Simulation summary

rev-vdW-DF2 run on trigonal Ge₂Bi₂Te₅, neutral Geᵢ, 36-atom cell finished: largest single-site spin moment (m_max) = 0.003 μB
r2SCAN run on Zr₅TiN₆ (P-6m2), Nb_Zr (site 2 of 3), 20% Nb finished: D(E) averaged from about 0.4 eV below to about 0.4 eV above EF = 0.307 states/eV per atom
GFN1-xTB (tight binding) run on Si₇Ge (Cm) finished: mean atomic volume = 22.3 Å³/atom
r2SCAN+rVV10 run on VSnS4 (C2/m), sheet, 2 layers finished: EA = 6.34 eV